Simulation summary

gaseous Hf(SiCl3)(NMe2)3 (name: tris(dimethylamido)(trichlorosilyl)hafnium) was studied in ωB97X-D3(BJ), where its Hirshfeld atomic charge of Hf equals 0.59 e, its Hirshfeld charge on the trichlorosilyl ligand equals -0.30 e and its charge per NMe2 ligand (Hirshfeld) equals -0.10 e. Within ωB97X-D3(BJ), gaseous Hf(NiPr2)(OMe)3⁻ (doublet, anion of: (diisopropylamido)trimethoxohafnium) (remark: the ion is at best metastable) is found to have a Hirshfeld atomic charge of Hf of 0.49 e, a Hirshfeld group charge of the N(i-Pr)₂ ligand of -0.40 e, a min. Hirshfeld charge, single OCH3 ligand of -0.39 e, a maximum Hirshfeld charge among the OMe ligands of -0.34 e, a Hirshfeld ρs(Hf) of 0.69 and a stockholder spin population of the NiPr2 ligand of 0.07.